DFT results

We ran r2SCAN+rVV10 on a Sb atom (in C8H24GeO2SbSi2; bonded to Ge and 2 Si) of the adsorbed product of the step O-Ge(OMe)3* + Sb(SiMe3)3 → O-Ge(OMe)2(Sb(SiMe3)2)* + SiMe3(OMe) (earlier: Ge(OMe)4 binds at O-H and loses OMe as MeOH) on OH-terminated α-cristobalite SiO2(101) bearing 4.9 single Si–OH groups per square nanometer (areal coverage of 0.61 per square nanometer) (remark: the product may have lower forms) and found that its d(Sb–Ge) is 2.59 Å, its shortest Sb-Si bond distance is 2.60 Å, its Sb-Si bond length (max) is 2.61 Å and its z − z(top heavy atom of the adsorbate-free surface) is 3.7 Å.